DFT results

r2SCAN+D3(BJ)-ATM gives a Hg$_\text{Al}$ center in ZnAlAsS (R3m) (site fraction 1/16) a calculated widest gap near the Fermi level of 1.520 eV and a calculated gap between filled and empty levels of 0.000 eV.

HISS predicts that corundum-type In2O3 (R-3c) has a calculated widest gap near the Fermi level of 3.938 eV and a calculated gap between filled and empty levels of 3.938 eV. As measured, it has an optical gap of 3.7 eV (corundum (α)).